First-principles data

We ran transition-state theory on HSE06-D3(BJ)//r²SCAN+rVV10 on the reaction O-H* + Ru(dmpd)2 → O-Ru(dmpd)* + Hdmpd (Ru(dmpd)2 = bis(2,4-dimethylpentadienyl)ruthenium) on amorphous SiO2 with 4.1×10¹⁴ OH/cm² (1.45 nm² supercell, gas pressure 10 Pa) (remark: r2SCAN+rVV10 missed its lab check on sticking probabilities; a higher saddle may lie on the way; a lower path may exist; one patch of a glass that a learned potential made; the saddle may be that of another motion; the slab has a lower form) and found that its log10(net TOF / s⁻¹) at 150 °C, without competing reactions is -5.9, its log10(net TOF / s⁻¹) at 250 °C, without competing reactions is -4.2, its log10(net TOF / s⁻¹) at 350 °C, without competing reactions is -3.8 and its log10(net TOF / s⁻¹) at 450 °C, without competing reactions is -3.4. When the reaction MoO2Br2 → MoO2Br* + Br* at a full inhibitor layer of acetylacetone (enol) (bound by Hacac + OH* → C5H7O2* + H2O; 3.6 per nm²), less one molecule per cell, on amorphous Al2O3 with 7.2×10¹⁴ OH/cm² (1.11 nm² supercell, gas pressure 10 Pa) is calculated with transition-state theory on optB88-vdW//r²SCAN+rVV10 (remark: not checked against measurements; a product has no bond to the surface, and might desorb; from a constrained structure, not a true saddle; one patch of a glass that a learned potential made; the product can fall back, so it assumes a further step that takes 1 s; the slab has a lower form; with estimated vibrations), the log10(net TOF / s⁻¹) at 250 °C, without competing reactions is -2.0, the log10(net TOF / s⁻¹) at 400 °C, without competing reactions is -4.6 and the log10(net TOF / s⁻¹) at 550 °C, without competing reactions is -6.3. When the reaction Mo(CO)6 → Mo(CO)5* + CO* at a full inhibitor layer of butylphosphonic acid (bound by BuPO3H2 → PC4H10O3* + ½ H2; 5.4 per nm²), less one molecule per cell, on pristine W(110) (1.48 nm² supercell, gas pressure 10 Pa) is calculated with transition-state theory on optB88-vdW//r²SCAN+rVV10 (remark: not checked against measurements; a higher saddle may lie on the way; from a constrained structure, not a true saddle; other bonds change too; the inhibitors move aside, over an unknown barrier; the reference layer relaxed to a lower form; with estimated vibrations), the log10(net TOF / s⁻¹) at 150 °C, without competing reactions is -29.8, the log10(net TOF / s⁻¹) at 250 °C, without competing reactions is -24.6 and the log10(net TOF / s⁻¹) at 350 °C, without competing reactions is -21.0. We ran transition-state theory on optB88-vdW//r²SCAN+rVV10 on the reaction SiMe2Cl2 → C2H5Cl2Si* + H* (by C-H scission; SiMe2Cl2 = dichlorodimethylsilane) on pristine Ru(0001) (1.01 nm² supercell, gas pressure 10 Pa) (remark: r2SCAN+rVV10 missed its lab check on sticking probabilities; assumes that the H is carried off) and found that its log10(net TOF / s⁻¹) at 150 °C, without competing reactions is 1.6, its log10(net TOF / s⁻¹) at 250 °C, without competing reactions is 1.2, its log10(net TOF / s⁻¹) at 350 °C, without competing reactions is 1.0 and its log10(net TOF / s⁻¹) at 450 °C, without competing reactions is 0.9. When the reaction [C2H2N3]* + MoCl5 → Cl* + [C2H2N3]MoCl4* at a full inhibitor layer of 1,2,4-triazole (bound by triazole → C2H2N3* + ½ H2; 5.6 per nm²) on bare TiN(100) slab (1.78 nm² supercell, gas pressure 10 Pa) is calculated with transition-state theory on rev-vdW-DF2//r²SCAN+rVV10 (remark: not checked against measurements; from a constrained structure, not a true saddle; its electronic state is in doubt; the final products' energy is unknown; with estimated vibrations), the log10(net TOF / s⁻¹) at 250 °C, without competing reactions is -39.2, the log10(net TOF / s⁻¹) at 400 °C, without competing reactions is -31.0 and the log10(net TOF / s⁻¹) at 550 °C, without competing reactions is -25.7. We ran transition-state theory on ωB97M-V//r²SCAN+rVV10 on the reaction O-H* + HfCp(NMe2)3 → O-Hf(C5H5)(NMe2)2* + HNMe2 (HfCp(NMe2)3 = (cyclopentadienyl)tris(dimethylamido)hafnium) at a full inhibitor layer of acetylacetone (enol) (bound by Hacac + OH* → C5H7O2* + H2O; 3.3 per nm²), less one molecule per cell, on amorphous HfO2 with 6.7×10¹⁴ OH/cm² (1.19 nm² supercell, gas pressure 10 Pa) (remark: not checked against measurements; a surface atom is drawn up, over an unknown barrier; an unconfirmed saddle; one patch of a glass that a learned potential made; with estimated vibrations) and found that its log10(net TOF / s⁻¹) at 150 °C, without competing reactions is -14.6, its log10(net TOF / s⁻¹) at 250 °C, without competing reactions is -12.7 and its log10(net TOF / s⁻¹) at 350 °C, without competing reactions is -11.4. When the reaction [C5HF6O2]* + Mo(CO)6 → [C5HF6O2]Mo(CO)5* + CO at a full inhibitor layer of hexafluoroacetylacetone (enol) (bound by Hhfac + NH2* → C5HO2F6* + NH3; 1.7 per nm²), less one molecule per cell, on amorphous Si3N4 film surface with NH2 and NH site densities of 4.3 and 4.3 nm⁻², respectively (1.16 nm² supercell, gas pressure 10 Pa) is calculated with transition-state theory on rev-vdW-DF2//r²SCAN+rVV10 (remark: not checked against measurements; its edge-sharing tetrahedra may be unusually reactive; one patch of a glass that a learned potential made; the slab has a lower form; with estimated vibrations), the log10(net TOF / s⁻¹) at 150 °C, without competing reactions is -11.7, the log10(net TOF / s⁻¹) at 250 °C, without competing reactions is -9.4 and the log10(net TOF / s⁻¹) at 350 °C, without competing reactions is -7.8. When the reaction imidazole → N2C3H3* + H* (by N-H scission) on bare Cu(111) (0.88 nm² cell, gas at 10 Pa) is calculated with transition-state theory on r²SCAN+rVV10 (remark: this method missed its lab check on sticking probabilities; assumes that the H is carried off; with estimated vibrations), the log10(net TOF / s⁻¹) at 150 °C, without competing reactions is -0.8, the log10(net TOF / s⁻¹) at 250 °C, without competing reactions is -0.6, the log10(net TOF / s⁻¹) at 350 °C, without competing reactions is -0.4 and the log10(net TOF / s⁻¹) at 450 °C, without competing reactions is -0.3.